{"formula": "IGZO", "sg": "R3m, No. 160", "case": "substitutional Na impurity at the Ga site (Na(Ga)), ordered model, charge -2, no free-carrier scattering, 1e20 defects/cm³", "xc": "PBEsol (partly with r2SCAN force constants) + T-matrix and Boltzmann transport", "remark": "the same calculation in r2SCAN missed its lab check on dopants that give free carriers; the real, disordered material conducts heat much less well", "mean phonon-defect scattering rate from the mass change alone (1.5 THz) [ns⁻¹]": 0.24}